Simulation summary

* elementary step CH₂C(CH₂)CH₂O* + O* → CH₂C(CH)CH₂O* + OH* on Ru(101̄5): harmonic transition-state theory on r2SCAN+rVV10//rev-vdW-DF2 (remark: the same calculation in rev-vdW-DF2 missed its lab check on barriers) common logarithm of the rate constant of the forward reaction in s⁻¹ per site, at 200 °C and unit coverages -3.1, common logarithm of the rate constant of the forward reaction in s⁻¹ per site, at 300 °C and unit coverages -0.3, common logarithm of the rate constant of the forward reaction in s⁻¹ per site, at 400 °C and unit coverages 1.7, log10(k_rev/s⁻¹) at 300 °C, per site at unit coverages 1.5
* elementary step MoO₂Br₂* → MoO₂Br* + Br* on Zn-covered Mo(110) with 14.3 preadsorbed Zn atoms per nm², surface cell area 1.12 nm²: harmonic transition-state theory on rev-vdW-DF2 (remark: this method missed its lab check on clean surfaces' barriers; the barrier may be far too high, as the path may not begin at the reactant's lowest pose; DFT didn't follow the whole path; may be too fast, as any rise to the separated fragments isn't counted) log10 of the forward rate constant in s⁻¹ at 200 °C 7.5, log10 of the forward rate constant in s⁻¹ at 300 °C 8.4, log10 of the forward rate constant in s⁻¹ at 400 °C 9.1, log10 γ at 300 °C, γ = reaction probability per gas-surface collision 0.0